Computed values

Ca3Ni2O7 (Cmc2_1) by r2SCAN+U => bulk over shear modulus 2.05, longitudinal sound speed 6.89 km/s, transverse sound speed 3.74 km/s, mean sound speed 4.18 km/s, Debye temperature 560 K, minimum lattice thermal conductivity 1.6 W/(m K)
TiTaO4 (I4_1md) by r2SCAN+U => shear modulus 102 GPa, Young's modulus 266 GPa, Poisson ratio 0.30, density 7.09 g/cm³, hydrostatic bulk modulus 225 GPa, universal anisotropy index 1.4
YRhPdIn (F-43m) by r2SCAN => nearest neighbours (Rh–In) 2.89 Å, nearest neighbours (Y–Pd) 2.89 Å, nearest neighbours (Y–Rh) 2.89 Å
PI3 (P63) by r2SCAN+rVV10 => electron density of states mass 3.4 m_e, effective density of conduction states at 300 K 1.6e+20 per cm³, distance to the next conduction band 0.00 eV, hole mass 3.1 m_e, hole density of states mass 7.8 m_e, effective density of valence states at 300 K 5.5e+20 per cm³